Computed values

When tetragonal SnMg2SiN4 in #82 (uniaxial strain ε = +0.8% along [001]) is calculated with DFT-LDA, the theoretical minimum direct band gap is 2.283 eV.
We ran PET-MAD-S 1.6 (machine-learned potential) on cubic perovskite MoPbO3 in #221 (constrained to the BaMoO3 lattice) and found that its polycrystalline shear modulus in the Voigt-Reuss-Hill approximation is 49.74 GPa, its Hill-averaged Young's modulus is 135.6 GPa, its C11 is 238.4 GPa, its C12 is 129.0 GPa, its C44 is 46.69 GPa and its ν (Hill average) is 0.363.